According to an independent-particle absorption spectrum (r2SCAN+rVV10, shifted to HSE06's gap), RbNbS₃ (P6₃mc, #186) has a photon energy at which the absorption coefficient reaches 1 μm⁻¹ of 1.50 eV, an independent-particle electronic dielectric constant of 7.31, a variation of the optical absorption onset with polarisation of 0.30 eV and a theoretical optical absorption edge minus bandgap of 0.62 eV. According to HSE06, Cs₂Sn₂BrCl₅ (Pc, #7) has a theoretical Eg^dir of 3.31 eV and a theoretical band gap including spin-orbit coupling of 3.27 eV. According to an independent-particle absorption spectrum (r2SCAN+rVV10, shifted to HSE06's gap), antiperovskite silver sulfide bromide has an independent-particle electronic dielectric constant of 5.66, a variation of the optical absorption onset with polarisation of 0.00 eV and a theoretical optical absorption edge minus bandgap of 1.17 eV. At the r²SCAN level, NbNi5Ga4 (R-3m) shows a density of 8.83 g/cm^3, an E_hull (compound itself excluded from the hull) of 29 meV per atom, an E_coh of 4.48 eV per atom and a D(EF) of 0.49 per eV per atom. According to r2SCAN+D4, Si₂AsPCl₂ (Pm, #6) has a total magnetic moment per atom of 0.00 μ_B/atom. According to r²SCAN, BaAuGe3 (I4mm) has a density of 8.06 g/cm^3, an E_hull (compound itself excluded from the hull) of 11 meV per atom, an E_coh of 3.89 eV per atom and a D(EF) of 0.23 per eV per atom. At the Boltzmann equation in PET-MAD, on a structure that the potential relaxed and DFT didn't level, spinel CuInSnS₄ (Imma, #74) (temperature: 300) shows a mean LTC at 300 K (phonon Boltzmann equation, machine-learned force field) of 3.24 W m⁻¹ K⁻¹, a lattice contribution to the thermal conductivity at 300 K, maximum over all directions (Boltzmann transport, machine-learnt potential) of 3.71 W m⁻¹ K⁻¹, a lowest principal lattice thermal conductivity (LTC) at 300 K from a phonon BTE calculation with a machine learning potential (MLP) of 2.80 W m⁻¹ K⁻¹, a κph anisotropy ratio (max/min, 300 K, MLFF + BTE) of 1.33, an isotropic average of κl at 300 K in the absence of isotopic disorder (MLFF-based Boltzmann transport calculation) of 3.25 W m⁻¹ K⁻¹ and an average fractional linewidth Γ/ω at T = 300 K from the phonon BTE with an ML potential of 3.2 %. According to HSE06, Mg₄ScPS₄ (Cmmm, #65) has a ΔEf of -1.57 eV per atom. According to r²SCAN, Ho₃SbO₃ (C2/m, #12) (temperature: 300) has a lattice thermal conductivity along the most conductive direction at 300 K (BTE, r2SCAN) of 3.10 W m⁻¹ K⁻¹, a κL (avg., isotopically pure, 300 K, r2SCAN-BTE) of 2.27 W m⁻¹ K⁻¹, a 4ph scattering rate Γ_4ph normalised by the total rate for heat-carrying modes at 300 K (BTE with r2SCAN force constants) of 14 %, a MFP below which phonons contribute 50% of κ_lat at 300 K (r²SCAN, BTE) of 17.8 nm, a phononic thermal conductivity κph parallel to the crystallographic a axis at 300 K from the BTE at the r2SCAN level of 1.93 W m⁻¹ K⁻¹ and a lattice contribution to the thermal conductivity along b at 300 K (Boltzmann transport, r2SCAN meta-GGA) of 3.10 W m⁻¹ K⁻¹. At the r2SCAN+rVV10 level, hexagonal tungsten bronze KW₃O₉ (P6/mmm, #191) shows a maximum plasma frequency of 4.76 eV and a ratio of the largest to the intermediate principal plasma frequency of 1.7. At the r²SCAN level, ZrVP (Pnma, #62) shows a flat-surface solar absorptance of 43 %, a plasmonic quality factor −ε1/ε2 at 633 nm of 0.00, a reflectivity at 633 nm of 54 %, a daylight transmittance at a film thickness of 10 nm of 23 %, a difference in %R between polarizations (λ = 633 nm) of 3 points and a mean interband contribution to Im ε between 800 and 2500 nm of 40.7. At the r²SCAN level, BaCuGe (P-6m2) shows a cell volume per atom of 26.0 A^3/atom.